First-principles data

Crystal	Symmetry	System	Functional	Remark	Result
trinickel silicide	Pm-3m	dissolved Li, chemical potentials bounded by the elemental phases or spontaneous vacancy formation, competing compounds not considered	r²SCAN	this method missed its lab check; this route is in doubt	equilibrium activation energy of diffusion by Ni vacancies, from its most stable site (Ni-rich) 2.70 eV; equilibrium activation energy of diffusion by Ni vacancies, from its most stable site (Si-rich) 2.01 eV
Ni<sub>2</sub>Al<sub>3</sub> intermetallic	P-3m1	dissolved Pt, chemical potentials bounded by the elemental phases or spontaneous vacancy formation, competing compounds not considered	RPBE on r2SCAN geometries	the same calculation in r2SCAN missed its lab check	equilibrium activation energy of diffusion by Ni vacancies, from its most stable site (Ni-rich) 4.30 eV; equilibrium activation energy of diffusion by Ni vacancies, from its most stable site (Al-rich) 2.82 eV